DFT results

HSE06+D3(BJ) run on HgVO3 (#2), free-standing 2D crystal, thickness 1 layer finished: electron affinity (EA) = 4.90 eV
HISS run on zirconium(IV) sulfide (#166), free-standing 2D crystal, thickness 1 layer finished: theoretical bandgap energy = 2.44 eV; vs observed: bulk ZrS2 (P-3m1): band gap 1.82 eV